Calculated properties

| Formula | Case | Method | Remark | Result |
|---|---|---|---|---|
| amorphous InGaZnO4 quenched at 270 K/ps | 96 O atoms, defect-free, melt-quenched sample 8 | r2SCAN | such values missed their lab check; a learned potential made the glass | mean absolute ¹⁷O quadrupolar coupling constant C_Q over all sites 3.78 MHz; magnitude of the ¹⁷O quadrupole coupling constant C_Q averaged over the 53 atoms with 3 metal nearest neighbors 4.61 MHz; magnitude of the ¹⁷O quadrupole coupling constant C_Q averaged over the 42 atoms with 4 metal nearest neighbors 2.73 MHz |
| a-In–Ga–Zn–O with cation ratio In:Ga:Zn = 5:1:6 | 90 O atoms, defect-free, melt-quenched sample 4 | r2SCAN | such values missed their lab check; a learned potential made the glass | mean absolute ¹⁷O quadrupolar coupling constant C_Q over all sites 3.05 MHz; magnitude of the ¹⁷O quadrupole coupling constant C_Q averaged over the 23 atoms with 3 metal nearest neighbors 4.44 MHz; magnitude of the ¹⁷O quadrupole coupling constant C_Q averaged over the 65 atoms with 4 metal nearest neighbors 2.61 MHz |
| a-In–Ga–Zn–O with cation ratio In:Ga:Zn = 2:2:1 | 98 O atoms, defect-free, melt-quenched sample 8 | r2SCAN with semicore states | such values missed their lab check; a learned potential made the glass | mean absolute ¹⁷O quadrupolar coupling constant C_Q over all sites 4.05 MHz; magnitude of the ¹⁷O quadrupole coupling constant C_Q averaged over the 61 atoms with 3 metal nearest neighbors 4.94 MHz; magnitude of the ¹⁷O quadrupole coupling constant C_Q averaged over the 37 atoms with 4 metal nearest neighbors 2.58 MHz |
| a-In–Ga–Zn–O with cation ratio In:Ga:Zn = 4:1:1 | 102 O atoms, defect-free, melt-quenched sample 4 | LAK on r2SCAN geometries | such values missed their lab check; a learned potential made the glass | mean absolute ¹⁷O quadrupolar coupling constant C_Q over all sites 2.80 MHz; magnitude of the ¹⁷O quadrupole coupling constant C_Q averaged over the 25 atoms with 3 metal nearest neighbors 4.18 MHz; magnitude of the ¹⁷O quadrupole coupling constant C_Q averaged over the 77 atoms with 4 metal nearest neighbors 2.34 MHz |
| amorphous-phase Ga2O3 | 108 O atoms, defect-free, melt-quenched sample 2 | HSE06 on r2SCAN geometries | such values missed their lab check; a learned potential made the glass | mean absolute ¹⁷O quadrupolar coupling constant C_Q over all sites 5.14 MHz; magnitude of the ¹⁷O quadrupole coupling constant C_Q averaged over the 3 atoms with 2 metal nearest neighbors 5.59 MHz; magnitude of the ¹⁷O quadrupole coupling constant C_Q averaged over the 93 atoms with 3 metal nearest neighbors 5.46 MHz; magnitude of the ¹⁷O quadrupole coupling constant C_Q averaged over the 12 atoms with 4 metal nearest neighbors 2.61 MHz |
| a-In–Ga–Zn–O with cation ratio In:Ga:Zn = 10:1:1 | 105 O atoms, defect-free, melt-quenched sample 1 | LAK on r2SCAN geometries | such values missed their lab check; a learned potential made the glass | mean absolute ¹⁷O quadrupolar coupling constant C_Q over all sites 2.82 MHz; magnitude of the ¹⁷O quadrupole coupling constant C_Q averaged over the 38 atoms with 3 metal nearest neighbors 4.15 MHz; magnitude of the ¹⁷O quadrupole coupling constant C_Q averaged over the 67 atoms with 4 metal nearest neighbors 2.07 MHz |
| a-In–Ga–Zn–O with cation ratio In:Ga:Zn = 3:1:2 | 96 O atoms, defect-free, melt-quenched sample 2 | LAK on r2SCAN geometries | such values missed their lab check; a learned potential made the glass | mean absolute ¹⁷O quadrupolar coupling constant C_Q over all sites 3.02 MHz; magnitude of the ¹⁷O quadrupole coupling constant C_Q averaged over the 32 atoms with 3 metal nearest neighbors 4.20 MHz; magnitude of the ¹⁷O quadrupole coupling constant C_Q averaged over the 64 atoms with 4 metal nearest neighbors 2.43 MHz |
| a-In–Ga–Zn–O with cation ratio In:Ga:Zn = 5:1:3 | 96 O atoms, defect-free, melt-quenched sample 2 | r2SCAN with semicore states | such values missed their lab check; a learned potential made the glass | mean absolute ¹⁷O quadrupolar coupling constant C_Q over all sites 3.10 MHz; magnitude of the ¹⁷O quadrupole coupling constant C_Q averaged over the 31 atoms with 3 metal nearest neighbors 4.56 MHz; magnitude of the ¹⁷O quadrupole coupling constant C_Q averaged over the 61 atoms with 4 metal nearest neighbors 2.45 MHz; magnitude of the ¹⁷O quadrupole coupling constant C_Q averaged over the 4 atoms with 5 metal nearest neighbors 1.75 MHz |
| amorphous In-Ga-Zn oxide (In:Ga:Zn = 3:1:1) | 98 O atoms, defect-free, quenched sample 2 | r2SCAN with semicore states | such values missed their lab check; a learned potential made the glass | mean absolute ¹⁷O quadrupolar coupling constant C_Q over all sites 3.06 MHz; magnitude of the ¹⁷O quadrupole coupling constant C_Q averaged over the 32 atoms with 3 metal nearest neighbors 4.41 MHz; magnitude of the ¹⁷O quadrupole coupling constant C_Q averaged over the 66 atoms with 4 metal nearest neighbors 2.41 MHz |
| a-In–Ga–Zn–O with cation ratio In:Ga:Zn = 1:4:1 | 102 O atoms, defect-free, melt-quenched sample 1 | LAK on r2SCAN geometries | such values missed their lab check; a learned potential made the glass | mean absolute ¹⁷O quadrupolar coupling constant C_Q over all sites 4.23 MHz; magnitude of the ¹⁷O quadrupole coupling constant C_Q averaged over the 79 atoms with 3 metal nearest neighbors 4.69 MHz; magnitude of the ¹⁷O quadrupole coupling constant C_Q averaged over the 23 atoms with 4 metal nearest neighbors 2.64 MHz |
| a-In–Ga–Zn–O with cation ratio In:Ga:Zn = 1:3:6 | 84 O atoms, defect-free, melt-quenched sample 4 | LAK on r2SCAN geometries | such values missed their lab check; a learned potential made the glass | mean absolute ¹⁷O quadrupolar coupling constant C_Q over all sites 3.28 MHz; magnitude of the ¹⁷O quadrupole coupling constant C_Q averaged over the 32 atoms with 3 metal nearest neighbors 4.54 MHz; magnitude of the ¹⁷O quadrupole coupling constant C_Q averaged over the 52 atoms with 4 metal nearest neighbors 2.51 MHz |
| amorphous In-Ga-Zn oxide (In:Ga:Zn = 2:1:1) | 99 O atoms, defect-free, quenched sample 6 | LAK on r2SCAN geometries | such values missed their lab check; a learned potential made the glass | mean absolute ¹⁷O quadrupolar coupling constant C_Q over all sites 3.21 MHz; magnitude of the ¹⁷O quadrupole coupling constant C_Q averaged over the 44 atoms with 3 metal nearest neighbors 4.16 MHz; magnitude of the ¹⁷O quadrupole coupling constant C_Q averaged over the 55 atoms with 4 metal nearest neighbors 2.45 MHz |
| amorphous In-Ga-Zn oxide (In:Ga:Zn = 1:3:2) | 96 O atoms, defect-free, quenched sample 2 | HSE06 on r2SCAN geometries | such values missed their lab check; a learned potential made the glass | mean absolute ¹⁷O quadrupolar coupling constant C_Q over all sites 4.43 MHz; magnitude of the ¹⁷O quadrupole coupling constant C_Q averaged over the 67 atoms with 3 metal nearest neighbors 5.11 MHz; magnitude of the ¹⁷O quadrupole coupling constant C_Q averaged over the 29 atoms with 4 metal nearest neighbors 2.87 MHz |
| a-In–Ga–Zn–O with cation ratio In:Ga:Zn = 2:1:2 | pristine structure | r2SCAN | such values missed their lab check; a learned potential made the glass | mean absolute ¹⁷O quadrupolar coupling constant C_Q averaged over 4 quenched samples 3.17 MHz; mean absolute ¹⁷O quadrupolar coupling constant C_Q (minimum of 4 quenched samples) 3.04 MHz; highest per-sample mean magnitude of the ¹⁷O nuclear quadrupole coupling constant C_Q across 4 quenched samples 3.37 MHz; scatter (1σ) of the mean size of the quadrupole coupling C_Q of ¹⁷O (over 4 quenched samples) 0.14 MHz; mean size of the quadrupole coupling C_Q of ⁶⁷Zn (mean over 4 quenched samples) 21.6 MHz; mean size of the quadrupole coupling C_Q of ⁶⁷Zn (lowest of 4 quenched samples) 19.5 MHz |
| amorphous indium-gallium oxide (1:1 In:Ga) | pristine structure | r2SCAN | such values missed their lab check; a learned potential made the glass | mean absolute ¹⁷O quadrupolar coupling constant C_Q averaged over 4 quenched samples 4.19 MHz; mean absolute ¹⁷O quadrupolar coupling constant C_Q (minimum of 4 quenched samples) 4.03 MHz; highest per-sample mean magnitude of the ¹⁷O nuclear quadrupole coupling constant C_Q across 4 quenched samples 4.43 MHz; scatter (1σ) of the mean size of the quadrupole coupling C_Q of ¹⁷O (over 4 quenched samples) 0.17 MHz; mean size of the quadrupole coupling C_Q of ⁷¹Ga (mean over 4 quenched samples) 16.2 MHz; mean size of the quadrupole coupling C_Q of ⁷¹Ga (lowest of 4 quenched samples) 15.3 MHz |
| amorphous In-Ga-Zn oxide (In:Ga:Zn = 4:2:3) | defect-free | LAK on r2SCAN geometries | such values missed their lab check; a learned potential made the glass | mean absolute ¹⁷O quadrupolar coupling constant C_Q averaged over 6 quenched samples 3.22 MHz; mean absolute ¹⁷O quadrupolar coupling constant C_Q (minimum of 6 quenched samples) 3.11 MHz; highest per-sample mean magnitude of the ¹⁷O nuclear quadrupole coupling constant C_Q across 6 quenched samples 3.38 MHz; scatter (1σ) of the mean size of the quadrupole coupling C_Q of ¹⁷O (over 6 quenched samples) 0.10 MHz; mean size of the quadrupole coupling C_Q of ⁶⁷Zn (mean over 6 quenched samples) 21.9 MHz; mean size of the quadrupole coupling C_Q of ⁶⁷Zn (lowest of 6 quenched samples) 19.9 MHz |
| amorphous Ga-Zn oxide (Ga:Zn = 1:5) | 78 O atoms, defect-free, quenched sample 2 | HSE06 on r2SCAN geometries | such values missed their lab check; a learned potential made the glass | mean absolute ¹⁷O quadrupolar coupling constant C_Q over all sites 3.20 MHz; magnitude of the ¹⁷O quadrupole coupling constant C_Q averaged over the 23 atoms with 3 metal nearest neighbors 4.70 MHz; magnitude of the ¹⁷O quadrupole coupling constant C_Q averaged over the 54 atoms with 4 metal nearest neighbors 2.59 MHz |
| a-In–Ga–Zn–O with cation ratio In:Ga:Zn = 1:1:2 | 90 O atoms, defect-free, melt-quenched sample 6 | r2SCAN | such values missed their lab check; a learned potential made the glass | mean absolute ¹⁷O quadrupolar coupling constant C_Q over all sites 3.53 MHz; magnitude of the ¹⁷O quadrupole coupling constant C_Q averaged over the 35 atoms with 3 metal nearest neighbors 5.06 MHz; magnitude of the ¹⁷O quadrupole coupling constant C_Q averaged over the 54 atoms with 4 metal nearest neighbors 2.55 MHz |
| amorphous indium-zinc oxide (1:1 In:Zn) | pristine structure | r2SCAN with semicore states | such values missed their lab check; a learned potential made the glass | mean absolute ¹⁷O quadrupolar coupling constant C_Q averaged over 4 quenched samples 2.57 MHz; mean absolute ¹⁷O quadrupolar coupling constant C_Q (minimum of 4 quenched samples) 2.50 MHz; highest per-sample mean magnitude of the ¹⁷O nuclear quadrupole coupling constant C_Q across 4 quenched samples 2.66 MHz; scatter (1σ) of the mean size of the quadrupole coupling C_Q of ¹⁷O (over 4 quenched samples) 0.07 MHz; mean size of the quadrupole coupling C_Q of ⁶⁷Zn (mean over 4 quenched samples) 21.4 MHz; mean size of the quadrupole coupling C_Q of ⁶⁷Zn (lowest of 4 quenched samples) 19.6 MHz |
| amorphous In-Zn oxide (In:Zn = 1:3) | 81 O atoms, defect-free, quenched sample 1 | r2SCAN with semicore states | such values missed their lab check; a learned potential made the glass | mean absolute ¹⁷O quadrupolar coupling constant C_Q over all sites 2.57 MHz; magnitude of the ¹⁷O quadrupole coupling constant C_Q averaged over the 7 atoms with 3 metal nearest neighbors 3.73 MHz; magnitude of the ¹⁷O quadrupole coupling constant C_Q averaged over the 73 atoms with 4 metal nearest neighbors 2.47 MHz |
| amorphous gallium-zinc oxide (5:1 Ga:Zn) | 102 O atoms, defect-free, melt-quenched sample 2 | r2SCAN | such values missed their lab check; a learned potential made the glass | mean absolute ¹⁷O quadrupolar coupling constant C_Q over all sites 4.90 MHz; magnitude of the ¹⁷O quadrupole coupling constant C_Q averaged over the 3 atoms with 2 metal nearest neighbors 5.14 MHz; magnitude of the ¹⁷O quadrupole coupling constant C_Q averaged over the 89 atoms with 3 metal nearest neighbors 5.11 MHz; magnitude of the ¹⁷O quadrupole coupling constant C_Q averaged over the 10 atoms with 4 metal nearest neighbors 2.95 MHz |
| a-In–Ga–Zn–O with cation ratio In:Ga:Zn = 1:2:1 | 99 O atoms, defect-free, melt-quenched sample 2 | r2SCAN with semicore states | such values missed their lab check; a learned potential made the glass | mean absolute ¹⁷O quadrupolar coupling constant C_Q over all sites 4.20 MHz; magnitude of the ¹⁷O quadrupole coupling constant C_Q averaged over the 64 atoms with 3 metal nearest neighbors 4.88 MHz; magnitude of the ¹⁷O quadrupole coupling constant C_Q averaged over the 35 atoms with 4 metal nearest neighbors 2.97 MHz |
| amorphous indium-gallium oxide (1:2 In:Ga) | 108 O atoms, defect-free, melt-quenched sample 1 | HSE06 on r2SCAN geometries | such values missed their lab check; a learned potential made the glass | mean absolute ¹⁷O quadrupolar coupling constant C_Q over all sites 4.49 MHz; magnitude of the ¹⁷O quadrupole coupling constant C_Q averaged over the 76 atoms with 3 metal nearest neighbors 5.27 MHz; magnitude of the ¹⁷O quadrupole coupling constant C_Q averaged over the 32 atoms with 4 metal nearest neighbors 2.63 MHz |